First-principles data

Task: estimate the MACE-MPA-0 (machine-learned potential) result for rhombohedral Nb<sub>4</sub>W<sub>2</sub>CoNi (No. 166).
Answer: volume 15.9 Å³/atom

Q: What does DFT (PBEsol) give for rhombohedral PtP (No. 166) (-4.5% biaxial (0001) strain at constant perpendicular cell length)?
A: The density of states within about 0.2 eV of the Fermi level is 0.580 states/eV per atom, the mean Fermi velocity is 5.307 10⁵ m/s, the energy relative to the unstrained cell is 94.15 meV/atom and the mean in-plane stress, positive in tension is -22.72 GPa.

Q: What does vdW-DF2 give for rhombohedral Ge<sub>2</sub>O<sub>3</sub> (No. 148)?
A: The computed band gap is 3.07 eV.

Task: estimate the r2SCAN meta-GGA result for hexagonal KHF<sub>2</sub> (No. 194).
Answer: electron effective mass 0.65 m_e